Compound	Case	Theory	Remark	Core-level N 1s binding-energy shift (relative to N bonded to 2 C and Hf in gaseous Hf(NEt2)4) [eV]	Initial-state part of the N 1s shift (relative to N bonded to 2 C and Hf in gaseous Hf(NEt2)4) [eV]	Final-state (screening) part of the N 1s shift (relative to N bonded to 2 C and Hf in gaseous Hf(NEt2)4) [eV]
α-cristobalite SiO2(101) with 4.9 single silanols per nm²	N atom (in C10H26HfN3; bonded to 2 C and Hf; one of 2 alike) of the adsorbed product of the step O-Hf(NEt2)3* → O-Hf(NHEt)(NEt2)2* + CH2=CH2 (earlier: Hf(NEt2)4 binds at O-H and loses NEt2 as HNEt2), coverage 0.61 per nm²	r2SCAN ΔSCF on r2SCAN+rVV10 geometries	not checked against measurements; the product may have lower forms	0.19	0.64	-0.45